First-principles data

- gaseous RuOF4: ωB97M-V//ωB97X-D3(BJ) energy of the triplet relative to the singlet 39.7 kJ/mol
- gas-phase dissociative electron attachment e⁻ + BHMe → BH⁻ + CH3: r2SCAN-D4//ωB97X-D3(BJ) (remark: not checked against measurements) thermochemical threshold energy at 0 K 3.39 eV